Computed values

* Rb3Bi2Cl6F3 (P-3m1): r2SCAN+rVV10 abs(C_Q) for Cl 19.1 MHz, highest-frequency Cl NQR line 9.54 MHz, principal EFG component V_zz at the F site 6.54 ×10²¹ V/m², asymmetry parameter η of the F EFG tensor 0.07
* CaIrZn (Imma): r²SCAN abs(C_Q) for Zn 27.1 MHz, highest-frequency Zn NQR line 7.18 MHz
* AuAlO2 (R-3m): r²SCAN abs(C_Q) for O 3.42 MHz, highest-frequency O NQR line 1.02 MHz
* In2UBr4Cl2 (C2/m): r2SCAN+U abs(C_Q) for Br 52.3 MHz, highest-frequency Br NQR line 26.5 MHz, principal EFG component V_zz at the Cl site 4.93 ×10²¹ V/m², asymmetry parameter η of the Cl EFG tensor 0.37, abs(C_Q) for Cl 9.74 MHz, highest-frequency Cl NQR line 4.98 MHz
* KBiGeS3 (P21/m): r2SCAN+rVV10 abs(C_Q) for Bi 39.4 MHz, highest-frequency Bi NQR line 6.36 MHz, principal EFG component V_zz at the Ge site -11.4 ×10²¹ V/m², asymmetry parameter η of the Ge EFG tensor 0.14, abs(C_Q) for Ge 54.2 MHz, highest-frequency Ge NQR line 9.02 MHz
* CaCr(CO3)2 (P-1): r2SCAN+U abs(C_Q) for Cr 15.4 MHz, highest-frequency Cr NQR line 7.73 MHz, principal EFG component V_zz at the C site 2.90 ×10²¹ V/m², asymmetry parameter η of the C EFG tensor 0.24
* Sc2CrPd9 (P4/mmm): r²SCAN abs(C_Q) for Cr 2.25 MHz, highest-frequency Cr NQR line 1.12 MHz
* SrCaLaBiO6 (Pc): r²SCAN abs(C_Q) for Ca 0.777 MHz, highest-frequency Ca NQR line 0.156 MHz, principal EFG component V_zz at the La site -13.2 ×10²¹ V/m², asymmetry parameter η of the La EFG tensor 0.61, abs(C_Q) for La 65.7 MHz, highest-frequency La NQR line 13.5 MHz
* CaMgBi (I4/mmm): r2SCAN+rVV10 abs(C_Q) for Mg 3.28 MHz, highest-frequency Mg NQR line 0.984 MHz, principal EFG component V_zz at the Bi site 13.5 ×10²¹ V/m², asymmetry parameter η of the Bi EFG tensor 0.00, abs(C_Q) for Bi 138 MHz, highest-frequency Bi NQR line 22.9 MHz
* Mg2ZnAl2 (P4/mbm): r²SCAN abs(C_Q) for Zn 19.0 MHz, highest-frequency Zn NQR line 5.69 MHz, principal EFG component V_zz at the Al site -0.68 ×10²¹ V/m², asymmetry parameter η of the Al EFG tensor 0.21, abs(C_Q) for Al 2.40 MHz, highest-frequency Al NQR line 0.715 MHz
* La2Ni3Si (P63/mmc): r²SCAN abs(C_Q) for Ni 7.84 MHz, highest-frequency Ni NQR line 4.27 MHz, principal EFG component V_zz at the Si site 0.45 ×10²¹ V/m², asymmetry parameter η of the Si EFG tensor 0.00
* SmNi2Ge2 (I4/mmm): r²SCAN abs(C_Q) for Ge 40.4 MHz, highest-frequency Ge NQR line 6.73 MHz